compound	case	method	remark	shortest C–Mo bond length between adsorbate and surface [Å]	shortest N–Mo bond length between adsorbate and surface [Å]	length of the C–N bond in the adsorbed state [Å]
CN adsorbed on O-precovered Mo(110) with 10.7 O atoms per nm²	cell cross-section 1.12 nm^2	rev-vdW-DF2	the layer has a lower arrangement that the search missed	2.04	2.10	1.26